First-principles data

Within r2SCAN+rVV10, Ag1 As15 in P-1 is found to have a closest As–As contact distance of 2.41 angstrom and a minimum Ag–As interatomic distance of 2.57 angstrom.
Within r2SCAN+rVV10, Cl3 Sb1 in Pnma is found to have a minimum Sb–Cl interatomic distance of 2.37 angstrom.
YFe4Si in Cmmm was studied in DFT (r2SCAN), where its closest Fe–Fe contact distance equals 2.46 angstrom, its minimum Fe–Si interatomic distance equals 2.48 angstrom and its minimum Y–Fe interatomic distance equals 2.88 angstrom.
Within DFT (r2SCAN), Pt1 Ru1 Sc2 in P4/mmm is found to have a minimum Sc–Ru interatomic distance of 2.77 angstrom and a minimum Sc–Pt interatomic distance of 2.83 angstrom.
La1 Mg4 Y3 in P4/mmm was studied in DFT (r2SCAN), where its minimum Y–Mg interatomic distance equals 3.30 angstrom and its minimum La–Mg interatomic distance equals 3.38 angstrom.
B2 La1 O6 Sr1 in C2/c was studied in DFT (r2SCAN), where its minimum B–O interatomic distance equals 1.36 angstrom, its minimum La–O interatomic distance equals 2.42 angstrom and its minimum Sr–O interatomic distance equals 2.52 angstrom.
Ba1 Cu1 S3 Sr1 in Cmcm was studied in r2SCAN+rVV10, where its minimum Cu–S interatomic distance equals 2.32 angstrom, its minimum Sr–S interatomic distance equals 2.89 angstrom and its minimum Ba–S interatomic distance equals 3.14 angstrom.
C11H16O2S5 in P21 was studied in r2SCAN+rVV10, where its minimum C–H interatomic distance equals 1.09 angstrom, its closest C–C contact distance equals 1.35 angstrom, its minimum C–O interatomic distance equals 1.42 angstrom and its minimum C–S interatomic distance equals 1.66 angstrom.
Ba1 Ca3 Ni1 in Pmn21 was studied in r2SCAN+rVV10, where its minimum Ca–Ni interatomic distance equals 2.70 angstrom and its minimum Ba–Ni interatomic distance equals 2.88 angstrom.
Within r2SCAN+rVV10, Ba4 Br2 Pt1 Se1 in P2/m is found to have a minimum Ba–Pt interatomic distance of 3.09 angstrom, a minimum Ba–Se interatomic distance of 3.23 angstrom and a minimum Ba–Br interatomic distance of 3.39 angstrom.
Within DFT (r2SCAN), Mg1 Mo1 Pt6 in P4/mmm is found to have a minimum Mo–Pt interatomic distance of 2.74 angstrom, a closest Pt–Pt contact distance of 2.74 angstrom and a minimum Mg–Pt interatomic distance of 2.78 angstrom.
Within r2SCAN+rVV10, Ba4 P4 Ti1 in P42/nmc is found to have a minimum Ti–P interatomic distance of 2.40 angstrom and a minimum Ba–P interatomic distance of 3.28 angstrom.
Cl1 Pm1 Se1 in P21/m was studied in r2SCAN+rVV10, where its minimum Pm–Cl interatomic distance equals 2.87 angstrom and its minimum Pm–Se interatomic distance equals 2.90 angstrom.
Within r2SCAN+rVV10, Br6 Fr2 In1 Tl1 in Fm-3m is found to have a minimum In–Br interatomic distance of 2.68 angstrom, a minimum Tl–Br interatomic distance of 3.09 angstrom and a minimum Fr–Br interatomic distance of 4.08 angstrom.
Hf1 Na3 O8 Sc3 in R-3m was studied in DFT (r2SCAN), where its minimum Hf–O interatomic distance equals 2.08 angstrom, its minimum Sc–O interatomic distance equals 2.13 angstrom and its minimum Na–O interatomic distance equals 2.46 angstrom.
Within r2SCAN+U, Ni1 O6 Ta2 in P321 is found to have a minimum Ta–O interatomic distance of 1.90 angstrom and a minimum Ni–O interatomic distance of 2.04 angstrom.